Calculated properties

gallium nitride, Ga 2p3/2 core-level photoemission / HSE06 / VBM-referenced binding energy (BE): 1112.39 eV
hexagonal GaTe [P63/mmc], Ga 2p3/2 core level / HSE06 / VBM-referenced binding energy (BE): 1114.41 eV
ferrous pyrophosphate [#2], P 2p core-level photoemission, reference: CoP, in space group 62 / r2SCAN / VBM-referenced binding energy (BE): 134.34 eV / XPS binding energy shift: 4.84 eV / initial-state term of the binding energy shift ΔEB: 2.30 eV / final-state contribution to the CLS: 2.55 eV
α-calcium pentafluoroaluminate [#15], Al 2p3/2 core-level photoemission / HSE06 / VBM-referenced binding energy (BE): 70.46 eV